Computed values

Q: What does HSE06 give for the oxygen vacancy complexed with nitrogen in the vicinity of the interface of amorphous Al₂O₃ with bixbyite-type In₂O₃(001) (a-Al₂O₃ side of interface 1, d = 1.9 Å) (remark: one site in one model; shallow levels aren't counted)?
A: The most stable charge state for EF at the bixbyite In₂O₃ VBM is 3 e and the most stable charge state for EF at the bixbyite In₂O₃ CBM is 0.00 e.